Calculated properties

DD-r²SCAN gives the complex formed by the hydrogen interstitial and an aluminum-on-hafnium substitution in monoclinic hafnium(IV) oxide (P21/c) (net spin moment: 1 μB for charge -1, 0 μB for charge -2, metastable defect configuration for charge -1) (remark: one charge is never the lowest (negative U); it has rearranged away from the named sites; one vibration describes it poorly; the host also self-traps holes; such barriers missed their lab check, and real ones can be far lower) a classical capture barrier from the configuration-coordinate curves (hole capture at charge -2) of 0.71 eV and a Marcus capture barrier (hole capture at charge -2) of 0.25 eV.
r2SCAN gives the molybdenum interstitial in wurtzite gallium mononitride (P63mc) (spin-polarized, total moment 2 μB at charge state +2 and 1 μB at charge state +1) (remark: the carrier changes its orbital on the way; such barriers missed their lab check, and real ones can be far lower) a classical capture barrier from the configuration-coordinate curves (electron capture at charge +2) of 0.01 eV, a Marcus capture barrier (electron capture at charge +2) of 0.01 eV and a Marcus capture barrier (hole capture at charge +1) of 0.66 eV.
HISS predicts that an osmium-on-silicon substitution in low quartz (silicon(IV) oxide) (spin-polarized, total moment 2 μB at charge state -2 and 3 μB at charge state -3) (remark: a lower electronic state was found; an unsure charge correction; such barriers missed their lab check, and real ones can be far lower) has a classical capture barrier from the configuration-coordinate curves (electron capture at charge -2) of 0.05 eV and a Marcus capture barrier (electron capture at charge -2) of 0.04 eV.
HSE06 predicts that the rhodium interstitial in β-trisilicon tetranitride (spin-polarized, total moment 0 μB at charge state -1 and 1 μB at charge state -2) (remark: one charge is never the lowest (negative U); such barriers missed their lab check, and real ones can be far lower) has a classical capture barrier from the configuration-coordinate curves (electron capture at charge -1) of 0.16 eV.